compound, space group, theory, L* value, a* (CIELAB colour), CIE 1976 b* coordinate, CIELAB chroma C*
TiNb2V, P4/mmm, r2SCAN, 78, 0.00, -4, 4
CoNiSc2, P4/mmm, r2SCAN, 71, 0.00, -2, 2